Formula  Space group  Method  Result
Y4AlSn3  Pmm2  r²SCAN  interband part of Im ε(ω) at a photon energy of 0.5 eV 30; interband part of Im ε(ω) at a photon energy of 0.75 eV 26; interband part of Im ε(ω) at a photon energy of 1 eV 18; interband part of Im ε(ω) at a photon energy of 1.25 eV 12; interband part of Im ε(ω) at a photon energy of 1.5 eV 12; interband part of Im ε(ω) at a photon energy of 2 eV 14
NbCrMnAl  F-43m  r²SCAN  interband part of Im ε(ω) at a photon energy of 3 eV 26; interband part of Im ε(ω) at a photon energy of 5 eV 9.0
SrRu4P3  P4/mmm  r²SCAN  interband part of Im ε(ω) at a photon energy of 0.5 eV 47; interband part of Im ε(ω) at a photon energy of 0.75 eV 36; interband part of Im ε(ω) at a photon energy of 1 eV 29; interband part of Im ε(ω) at a photon energy of 1.25 eV 17; interband part of Im ε(ω) at a photon energy of 1.5 eV 16; interband part of Im ε(ω) at a photon energy of 2 eV 13
Mg2In5  C2/c  r²SCAN  interband part of Im ε(ω) at a photon energy of 3 eV 3.6; interband part of Im ε(ω) at a photon energy of 5 eV 0.81